According to PBE0-D3(BJ)//ωB97X-D3(BJ), the gas-phase dissociative electron attachment e⁻ + Sc(OMe)2 → Sc(OMe)⁻ + OCH3 (remark: not checked against measurements) has a thermochemical threshold E_th(0 K) of 4.04 eV.

According to ωB97M-V//ωB97X-D3(BJ), the gas-phase dissociative electron attachment e⁻ + AlMe(OH) → AlMe + OH⁻ (remark: not checked against measurements) has a thermochemical threshold E_th(0 K) of 2.12 eV.

At the CCSD(T)//ωB97X-D3(BJ) level, the gas-phase dissociative electron attachment e⁻ + SiMe(OMe) → SiMe⁻ + OCH3 (remark: not checked against measurements) shows a thermochemical threshold E_th(0 K) of 3.92 eV.

At the PBE0-D3(BJ)//ωB97X-D3(BJ) level, the gas-phase dissociative ionization e⁻ + AlMe2(OPh) → AlMe2⁺ + OPh + 2 e⁻ (remark: not checked against measurements) shows a thermochemical threshold E_th(0 K) of 10.34 eV.